## triclinic Ba2V3(PF6)F18 [P1, no. 1]
HSE results
mass density: 3.14 g/cc
E_compound − E_competing phases: -2 meV/atom

## tetragonal BeSi(AsO4)2 [P-4, no. 81]
r²SCAN results
formation enthalpy: -2.0 eV atom⁻¹

## monoclinic ScTaO3S [P21/c, no. 14]
r2SCAN+rVV10 results
magnetic moment: 0.0 μB per atom

## YBi2SbTe6 [C2/m]
r2SCAN+rVV10 results
calculated smallest direct gap: 1.17 eV

## tetragonal Cu3CdAs4 [I-42m, no. 121], (1 1 0) face
r2SCAN+rVV10 results
workfunction: 4.7 eV

## monoclinic LaCoHf2N4 [P2/c, no. 13]
r²SCAN results
mass density: 9.69 g/cc
E_compound − E_competing phases: 290 meV/atom
cohesive energy per atom: 6.33 eV atom⁻¹

## cubic MgZrFe4 [F-43m, no. 216]
r²SCAN results
mean atomic volume: 14 A^3/atom

## Tl4Os3TaO12 [C2]
r2SCAN+rVV10, by a search for non-collinear orders results
M_tot (noncollinear): 0.00 μB per formula unit

## hexagonal ZrNb2Fe5 [P63mc, no. 186], (10-10) face
r²SCAN results
E_surf: 2.5 J m⁻²

## InGa3Se6 [P31]
r2SCAN+rVV10 results
formation enthalpy: -0.7 eV atom⁻¹

## orthorhombic RuV2O5 [Pmn21, no. 31]
r2SCAN+U results
mass density: 5.70 g/cc
E_compound − E_competing phases: 62 meV/atom
total DOS at the Fermi energy: 0.17 per eV per atom

## trigonal Ba2Ca3O5 [P-3m1, no. 164]
r²SCAN results
mean atomic volume: 16 A^3/atom

## cubic Ti2VGa [Fm-3m, no. 225], (2 1 0) face
r²SCAN results
workfunction: 3.9 eV

## orthorhombic MnAl2 [Immm, no. 71], (0 3 1) face
r²SCAN results
E_surf: 1.3 J m⁻²

## Mn4FeCo7Zn8 [P1]
r²SCAN results
mean atomic volume: 13 A^3/atom

## trigonal CuCd4O(OH)3Cl4 [P3m1, no. 156]
DD-RSH-CAM with spin-orbit coupling results
calculated energy band gap: 3.6 eV

## ZnBe2Te3 [C2]
r2SCAN+rVV10 results
mass density: 5.34 g/cc
E_compound − E_competing phases: 8 meV/atom
cohesive energy per atom: 3.31 eV atom⁻¹

## tetragonal La5Sb4P [I4/mmm, no. 139]
r2SCAN+rVV10 results
mass density: 5.41 g/cc
E_compound − E_competing phases: 333 meV/atom
cohesive energy per atom: 4.83 eV atom⁻¹
total DOS at the Fermi energy: 0.02 per eV per atom

## orthorhombic Cu5FeRh6O13 [Pmn21, no. 31]
r2SCAN+U results
magnetic moment: 0.0 μB per atom

## α-PbO2-type calcium chloride
HSE results
calculated energy band gap: 7.1 eV
experiment: CaCl2 (Pnnm): band gap 10.5 eV (single crystal, XPS and quantum yield)

## YSbSe4 [C2/m]
r2SCAN+rVV10 results
mass density: 5.39 g/cc
E_compound − E_competing phases: 12 meV/atom
cohesive energy per atom: 4.03 eV atom⁻¹

## orthorhombic HfNb2Fe6Sn3 [Immm, no. 71], double counting: fixed, bands: pbesol, kelvin: 600
PBEsol+DMFT at 600 K with a fixed double counting, paramagnetic results
band gap of the paramagnetic state from DMFT: 0.0 eV
DMFT mass enhancement: 2.40
electronic specific heat coefficient γ per formula unit from dynamical mean-field theory: 92.2 mJ/(mol K²)
largest long-time local moment (z component, paramagnetic DMFT): 0.70 μ_B
largest instantaneous local magnetic moment along one axis from DMFT: 1.85 μ_B

## monoclinic bismuth manganite (BiMnO3) [Pc, no. 7]
r2SCAN+U results
largest local moment: 3.87 μ_B
μ0M: 0.75 T
modulus of the electron spin polarization P(EF): 100 %
energy advantage of parallel spin alignment over the best alternative arrangement: 75 meV per magnetic atom
experiment: BiMnO3 (monoclinic perovskite, C2): ordered moment 3.2 μB (for Mn, 20 K, neutron powder diffraction); BiMnO3 (monoclinic perovskite, C2/c): saturation moment per atom 0.72 μB

## tetragonal BaCo4N2 [I-4m2, no. 119]
r²SCAN results
largest local moment: 1.53 μ_B
μ0M: 0.00 T
energy advantage of parallel spin alignment over the best alternative arrangement: -106 meV per magnetic atom